InGaZnO4 in the amorphous state, O atom (bonded to 1 In and 2 Ga at 1.85 to 2.09 Å), defect-free, quenched sample 7 | r²SCAN with semicore states (remark: such values missed their lab check; a learned potential made the glass) | ¹⁷O C_Q 7.10 MHz